DFT results

interstitial O near the interface of Al2O3 on cation-terminated In0.5Ga0.5As(001), 3.0 Å into the In0.5Ga0.5As from interface 2, the lower cation-terminated (001) face of In0.5Ga0.5As against Al2O3, bonded to 1 As + 1 Ga at charge 0, bonded to 2 Al + 1 Ga at charge -2, Fermi level at the VBM of In0.5Ga0.5As, against O2 molecules
functional: HSE06 hybrid DFT
remark: one site in one model; not checked against measurements
defect formation energy in charge state 0: -1.31 eV

the reaction Ti(N(CH3)2)2Cl* → Ti(N(CH3)2)2* + Cl* on Si/Ti-terminated C54-TiSi2(131) (axes a < b < c)
functional: r2SCAN+rVV10//rev-vdW-DF2
remark: this method puts whole depositions too far uphill
reaction energy for separately adsorbed reactants and products: 0.10 eV

ordered Mg0.5Zn0.5Se in P-4m2, Pb-on-Zn substitution, chemically ordered alloy, elemental reservoirs (Δμi = 0 for all species)
functional: HSE06 hybrid DFT
remark: not checked against measurements
ΔHf (EF = E_VBM + Eg/2): 1.73 eV
energetically most favorable charge state, Fermi level halfway between VBM and CBM: 0.00 e
formation energy in the +2 charge state with the Fermi level at the valence band maximum: 0.13 eV
formation energy in the +1 charge state with the Fermi level at the valence band maximum: 0.67 eV
formation energy in the 0 charge state with the Fermi level at the valence band maximum: 1.73 eV

zirconium boride (ZrB2) in P6/mmm, vacancy-assisted Zn migration, Zr-site species + V_Zr pair, chemical-potential range cut off by elemental precipitation or spontaneous vacancies, stability against other compounds not imposed
functional: PBEsol on r2SCAN geometries
remark: the same calculation in r2SCAN missed its lab check; may not be converged with the cell's size; diffusion in real samples may be far faster
diffusion activation energy at the equilibrium vacancy concentration under Zr-rich conditions: 10.45 eV
diffusion activation energy at the equilibrium vacancy concentration under B-rich conditions: 7.20 eV

dititanium nitride (Ti2N) in P42/mnm, vacancy-assisted K migration, Ti-site species + V_Ti pair, chemical-potential range cut off by elemental precipitation or spontaneous vacancies, stability against other compounds not imposed
functional: r2SCAN meta-GGA
remark: this method missed its lab check; diffusion in real samples may be far faster
diffusion activation energy at the equilibrium vacancy concentration under Ti-rich conditions: 5.47 eV
diffusion activation energy at the equilibrium vacancy concentration under N-rich conditions: 3.27 eV

cobalt disilicide (CoSi2) in Fm-3m, vacancy-assisted Hf migration, initial configuration Hf on Co site plus V(Co), ground-state pair has Hf shifted to the Si site
functional: r2SCAN meta-GGA
remark: this method missed its lab check; a structure wasn't relaxed in its final electronic state; an upper bound
activation energy of diffusion at a fixed vacancy concentration: 1.66 eV

α-quartz SiO2(10-10) with 7.6 vicinal silanols per nm², W atom (in F5W; bonded to 5 F, and to O of the surface) of the adsorbed product of the step O-H* + WF6 → O-WF5* + HF, adsorbate coverage of 0.76 per nm²
functional: HSE06 ΔSCF on r2SCAN+rVV10 geometries
remark: not checked against measurements; the product may have lower forms; less sure, as electrons probably drifted into a level that the hole pulls down; less sure for a transition metal in a compound
W 4f7/2 CLS relative to W coordinated to 6 F in an isolated WF6 molecule: -1.85 eV

bare GaAs(110), Cl atom (bonded to B; Cl-B 1.80 Å) of intact adsorbed BCl3, coverage 0.74 per nm²
functional: r2SCAN+rVV10
z coordinate relative to the highest non-hydrogen atom of the slab without adsorbate: 2.9 Å

otherwise H-covered Si(001)-2×1, reaction GeCl3* + H* → GeCl2* + HCl(g) (elimination from an adsorbed fragment; the group's Cl leaves with the other site's H) at the two atoms of one dimer (Si-GeCl3 and Si-H), 2.36 nm² cell
functional: HSE06-D3(BJ)//r2SCAN+rVV10
remark: not checked against measurements; the path's product lies well above the lowest; the saddle may be that of another motion
E(TS) − E(adsorbed products): 0.02 eV

wolfram (W) in Im-3m, unsupported (110) film with a thickness of 1.12 nm, made, 5 atomic planes, ordered array of 7 H adatoms per nm² on the upper surface, at 300 K, current flow in the [001] direction
functional: r2SCAN meta-GGA
remark: not checked against measurements
ballistic conductance per unit width: 14.5 G₀/nm
ballistic conductance per unit cross-sectional area: 1.00 ×10¹⁵ S/m²
ballistic conductance per area normalized to the bulk value: 1.14
relative conductivity σ/σ_bulk (constant-τ approximation, same τ for both): 0.796
ballistic conductance relative to the clean film along the same crystal direction: 0.820

fluorite calcium difluoride, complex of an O-on-F substitution and a native F interstitial, charge 0, C3v symmetry, atom: the defect's F, with 1 O, 7 F and 3 Ca as neighbours
functional: r2SCAN meta-GGA
remark: the ground state's spin is unsure; the defect has a further local mode, which wasn't calculated
on-site IFC along the stiffest principal axis (rest of the lattice fixed): 25.9 eV/Å²
self-force constant along the middle principal axis with the rest of the lattice frozen: 6.03 eV/Å²
on-site force constant along the softest direction (all other atoms fixed): 5.99 eV/Å²

amorphous InGaZnO_x (In/Ga/Zn molar ratio 2/3/1), O atom (bonded to 1 In and 2 Ga at 1.88 to 2.08 Å), sample 8, generated by quenching, no defect introduced
functional: r2SCAN with semicore states
remark: such values missed their lab check; a learned potential made the glass
¹⁷O quadrupole coupling constant (C_Q): 3.44 MHz

amorphous GaZnO_x (Ga/Zn = 2/1), Zn atom (bonded to 5 O; to 4 O without the defect; 3.81 Å from the defect) at an O vacancy holding one H (charge -1; as H on metal; the missing O was bonded to 2 Ga and 1 Zn; nearest metals Ga at 1.8 Å, Ga at 1.9 Å, Ga at 3.1 Å, Ga at 3.1 Å and Zn at 3.3 Å)
functional: LAK on r2SCAN geometries
remark: such values missed their lab check; a learned potential made the glass; metals trap two of the electrons
⁶⁷Zn NMR quadrupolar coupling parameter C_Q: -28.6 MHz

hydroxyl-covered monoclinic HfO2(001) with a bridging OH density of 7.6 × 10¹⁴ cm⁻², C atom (bonded to 3 H and C; one of 2 alike) of intact adsorbed iPrOH, adsorbate coverage of 0.95 per nm²
functional: HSE06 ΔSCF on r2SCAN+rVV10 geometries
remark: not checked against measurements
core-level C 1s binding-energy shift relative to C bonded to 3 H and C in gaseous iPrOH, a mean over 2 such atoms: -0.12 eV

a Ge dangling bond (backed by two Si and one Ge) near the interface of SiO2 on relaxed Si0.25Ge0.75(001), 0.9 Å into the Si0.25Ge0.75 from interface 1, total charge 0, reaction: Ge-H + H2O → Ge-OH + H2
functional: r2SCAN meta-GGA
remark: one path at one site in one model; an end point may not be fully relaxed; the reactants have a lower arrangement; the products have a lower arrangement; only H's modes are counted, with one too many at the saddle; not checked against measurements
change in forward barrier height due to zero-point energy, for hydrogen: -0.069 eV
ZPE correction to Ea,fwd with D in place of H: -0.049 eV
ZPE(transition state) − ZPE(final state) for hydrogen: 0.015 eV
zero-point vibrational energy correction to the reverse activation barrier, deuterium isotope: 0.011 eV
reaction ZPE change, products minus reactants, with ¹H: -0.084 eV
ZPE correction to the reaction energy (D): -0.060 eV

a-Si3N4 with NH2 and NH (reconstructed) + 3.4 HF nm⁻², recoil ejection of Si from the surface, kick along the outward normal to the Si atom and not to its ligands, which has 3 Si-N and 1 Si-F bonds to the surface or its ligands and lies 2.02 Å below the highest atom, 1.16 nm² cell at 0 K
functional: r2SCAN meta-GGA
remark: a learned potential made the glass
mean length of its Si-N bonds to the surface or its ligands (before the kick): 1.7 Å
length of its Si-F bond to the surface or its ligands (before the kick): 1.60 Å
q_Bader of the kicked Si (before the kick): 3.14 e
mean Bader charge on the bonded F neighbors before the kick: -0.86 e
mean Bader charge on the bonded N neighbors before the kick: -2.00 e

aqueous conversion of [La(NO3)(OH)(H2O)6]⁺ (distorted dodecahedral, singlet, ligand bound by 1 O) to [La(NO3)(OH)(H2O)5]⁺ (dodecahedral, singlet, ligand bound by 2 O), balanced by liquid water; ligand, in any protonation state: nitrate
functional: r2SCAN-D4/SMD//B3LYP-D4 with no outer waters
remark: not checked against measurements
change in standard Gibbs free energy at 25 °C: -10.5 kJ mol⁻¹

a single Bi adatom at a B step (with a triangular microfacet) of Au(111)
functional: RPBE
remark: the same calculation in r2SCAN+rVV10 missed its lab check on metal adatoms
ΔE_ads at the bottom of the step, from the free atom (negative for exothermic adsorption): -2.672 eV

α-Al2O3 in R-3c, C on O's site, net spin 1 μB at charge -1 and 0 μB at charge -2, in a metastable form at charge -1
functional: r2SCAN meta-GGA
remark: such energies were too low in their lab check
vertical transition energy for radiative electron capture, initial charge state -1: 2.23 eV
E_opt (vertical), electron photoionization to the conduction band from charge -2: 4.98 eV
vertical emission energy for recombination of a valence band hole with the defect in charge state -2: 2.17 eV
vertical hole photoionization energy of the defect in charge state -1: 4.92 eV

gas-phase dissociative ionization e⁻ + ReO2(NMe2) → ReO2 + NMe2⁺ (rearranged) + 2 e⁻
functional: ωB97M-V//ωB97X-D3(BJ)
remark: not checked against measurements
thermodynamic threshold energy at 0 K: 10.20 eV

A-type lanthanum sesquioxide, complex of a Hf-on-La substitution and a Sr-on-La substitution, charge +1, spin 1/2, about C1 symmetry, nucleus: O with 1 O at 2.42 Å and 5 La at 2.66 to 2.81 Å, with the most spin
functional: r2SCAN on HSE06 geometries
remark: a lower, rearranged state exists
¹⁷O NQCC: -11.7 MHz
integrated spin magnetization in the atom's Voronoi volume: 0.684 electrons

amorphous InGaZnO_x (In/Ga/Zn molar ratio 3/1/1), O atom (neighbours In at 2.10 Å (which has 6 O), Zn at 2.11 Å (4 O), In at 2.12 Å (5 O), In at 2.23 Å (6 O)), quenched, defect-free, sample ID 8, 1 eV broadening applied, energy calibrant: measured ZnO peak
functional: r2SCAN with a full core hole
remark: such values missed their lab check; a learned potential made the glass
onset energy of the oxygen K-edge NEXAFS spectrum at the 0.25 Mb level: 531.87 eV
O K-edge XAS intensity-weighted average energy (IWAE, 528–548 eV): 538.08 eV
O K-edge XANES peak energy (peak 1 of 3): 533.8 eV
O K-edge XAS peak position (peak 2 of 3): 537.3 eV
O K-edge XAS peak energy E_peak (3rd of 3): 539.0 eV

amorphous GaZnO_x (Ga/Zn = 1/5), nearest metal to an H on metal at an O vacancy holding two H (charge 0)
functional: r2SCAN meta-GGA
remark: such values missed their lab check; a learned potential made the glass; most sites include a lasting rearrangement of the glass
largest absolute ⁷¹Ga NQCC (C_Q) across 6 sites where that atom is Ga: 22.3 MHz
1σ width of the distribution of ⁷¹Ga quadrupolar coupling magnitudes C_Q over 6 sites where that atom is gallium: 6.7 MHz

amorphous HfO2 on amorphous In3GaZn2O8, O atom (bonded to 4 Hf at 2.03 to 2.42 Å; 4.8 Å into the amorphous HfO2 from the interface) in a stack
functional: HSE06 ΔSCF
remark: atoms' shifts narrowly missed their lab check; one small model of the interface
O 1s CLS vs. mean BE inside a-HfO2: 0.23 eV